DFT results

Within HSE06, dzharkenite (iron diselenide) is found to have a theoretical E_g^dir of 1.58 eV. Within HSE06, hexagonal potassium hexafluorogermanate [P6_3mc, #186] is found to have a theoretical E_g^dir of 8.79 eV. Within r2SCAN, OsP3 [P-1, #2] is found to have a crystallographic density D_x of 7.34 g/cc, a decomposition energy ΔE_d (compound minus competing phases) of 175 meV per atom, a cohesive energy per atom of 4.93 eV/atom and a density of states at the Fermi level of 0.04 per eV per atom. Li3B2 [P63/mmc] was studied in r2SCAN+rVV10, where its net spin moment equals 0.00 Bohr magnetons per atom.